DFT results

| Compound | Space group | System | Method | Remark | Conduction-band effective mass [m0] |
|---|---|---|---|---|---|
| BeHg3S4 | P-43m | +2.4% biaxial strain in the (001) plane, other dimensions held | r2SCAN meta-GGA | - | 0.10 |
| monoclinic C$_5$H$_4$N$_2$S$_2$ | P2$_1$/m, No. 11 | - | r²SCAN+D3(BJ) | - | 1.40 |
| rhombohedral Li$_2$PbF$_6$ | R3, No. 146 | - | PBEsol+D3 | - | 1.04 |
| C8H12P4 | P-1 | - | r²SCAN+D3(BJ) | - | 2.02 |
| tetragonal Ba$_4$AsTe$_2$I | I4/mmm, No. 139 | - | LAK | - | 0.39 |
| rhombohedral CsRb$_2$Ag$_3$As$_2$ | R$\bar{3}$m, No. 166 | - | HSE06 hybrid DFT | - | 0.35 |
| double perovskite Ba$_2$YSbO$_6$ | Fm$\bar{3}$m, No. 225 | - | r2SCAN meta-GGA | - | 0.43 |
| monoclinic CsPH | C2/m, No. 12 | - | r2SCAN meta-GGA | - | 0.75 |
| orthorhombic LuVPO | Pmma, No. 51 | - | r²SCAN+D3(BJ) | doubtful | 0.83 |
| K2NiF4-type Ca$_2$GeO$_4$ | - | -1.5% biaxial strain in the (001) plane | HSE06 hybrid DFT | - | 0.41 |
| hexagonal KYbSe$_2$ | P6$_3$/mmc, No. 194 | - | DFT (PBEsol) | - | 0.48 |
| C5H8S3 | C2/c | - | HSE06+D3 | - | 1.93 |
| tetragonal AgAl$_3$P$_2$Se$_2$ | P$\bar{4}$m2, No. 115 | - | HSE06 hybrid DFT | - | 0.39 |
| ZrTiNi2Si2 | P-4m2 | - | DFT (PBEsol) | doubtful | 0.71 |
| monoclinic GeCl$_3$F$_3$Si | C2/m, No. 12 | - | rVV10 | - | 0.83 |
| triclinic InPS$_2$Se$_2$ | P1, No. 1 | - | TASK | - | 1.16 |